DFT results

AlH2(dmap) adsorbed on Al/Cu-terminated θ-CuAl2(101), dmap: 1-dimethylamino-2-propoxide by rev-vdW-DF2 (remark: this method missed its lab check on binding energies; a bond is so stretched that an adsorbate may be little more than its pieces) => harmonic free energy of adsorption at 10 Pa (200 °C) -0.35 eV, harmonic free energy of adsorption at 10 Pa (300 °C) -0.06 eV, harmonic free energy of adsorption at 10 Pa (400 °C) 0.22 eV
surface-bound Al(C2H5)2Cl on aluminum-terminated Ni2Al3(10-11) by r2SCAN+rVV10//rev-vdW-DF2 (remark: the same calculation in rev-vdW-DF2 missed its lab check on binding energies) => harmonic free energy of adsorption at 10 Pa (200 °C) -0.61 eV, harmonic free energy of adsorption at 10 Pa (300 °C) -0.34 eV, harmonic free energy of adsorption at 10 Pa (400 °C) -0.08 eV
AlH2(Me-amd) adsorbed on Al-terminated NiAl(100), Me-amd: N,N'-dimethylacetamidinate by optB88-vdW//rev-vdW-DF2 (remark: the same calculation in rev-vdW-DF2 missed its lab check on binding energies) => harmonic free energy of adsorption at 10 Pa (200 °C) -2.09 eV, harmonic free energy of adsorption at 10 Pa (300 °C) -1.74 eV, harmonic free energy of adsorption at 10 Pa (400 °C) -1.40 eV
HfCpCl3 adsorbed on Hf/N-terminated HfN(100) by r2SCAN+rVV10//rev-vdW-DF2 (remark: the same calculation in rev-vdW-DF2 missed its lab check on binding energies) => harmonic free energy of adsorption at 10 Pa (200 °C) -2.54 eV, harmonic free energy of adsorption at 10 Pa (300 °C) -2.23 eV, harmonic free energy of adsorption at 10 Pa (400 °C) -1.93 eV